{"compound": "α-cristobalite SiO₂(101) with a single-silanol density of 4.9 nm⁻²", "system": "band of the O-H stretch of weakly hydrogen-bonded OH bonded to Si (3 modes per cell) at the reacting site after the step O-SiMe3* + SiCl4 → O-SiCl3* + SiMe3Cl (earlier: SiMe3(NMe2) binds at O-H and loses NMe2 as HNMe2), computational cell 1.6 nm² in area", "method": "PBEsol", "remark": "such values missed their lab check in r2SCAN+rVV10; the product may have lower forms", "harmonic wavenumber (intensity-weighted mean) [cm-1]": 3570}